DFT results

According to r²SCAN+rVV10 on rescaled r²SCAN geometries, one He atom captured by the N monovacancy in cubic N1 W1 (Pm-3m) (He coordinated by 5 N) (remark: not checked against measurements; a site further from the vacancy may bind it more) has an interstitial He–vacancy binding energy without zero-point correction (positive = attractive) of 0.04 eV and a He–vacancy binding energy (relative to interstitial He, positive for attraction, with r2SCAN ZPE correction) of 0.05 eV.

According to PBEsol on rescaled r²SCAN geometries, one He atom captured by the Ni monovacancy in trigonal Al3 Ni2 (P-3m1) (helium with 8 Al and 5 Ni in its coordination shell) (remark: not checked against measurements; a site further from the vacancy may bind it more) has an interstitial He–vacancy binding energy without zero-point correction (positive = attractive) of -0.01 eV and a He–vacancy binding energy (relative to interstitial He, positive for attraction, with r2SCAN ZPE correction) of -0.01 eV.

According to RPBE on rescaled r²SCAN geometries, one He atom captured by the Si monovacancy in orthorhombic Si1 Ti1 (Pnma) (He coordinated by 3 Ti) (remark: not checked against measurements) has an interstitial He–vacancy binding energy without zero-point correction (positive = attractive) of 2.73 eV and a He–vacancy binding energy (relative to interstitial He, positive for attraction, with r2SCAN ZPE correction) of 2.74 eV.